Computed values

r²SCAN gives CdZnTiSe4 (I-4) an E_form of -0.9 eV/atom. PET-OMat-S (machine-learned potential) gives MgCdHg4Zn2Te8 (Cm) an E_form of -0.3 eV/atom. GGA-PBEsol predicts that Sr2CoAsO6 (I4/m) (remark: not the ground state) has a density of 5.991 g cm⁻³, an average nearest-neighbor distance ⟨dNN⟩ of 2.013 angstrom, an a-axis lattice constant of 5.406 angstrom, a cell length c of 7.685 angstrom and a mean distance between the arsenic site and the 6 closest atoms of 1.846 angstrom. HSE predicts that K2Li2HfS4 (C2/m) (+3.38% shear strain between [010] and [001]) has an average nearest-neighbor distance ⟨dNN⟩ of 2.559 angstrom, a min. S–1NN distance of 2.332 angstrom and a d_max from S to its first coordination shell of 2.612 angstrom.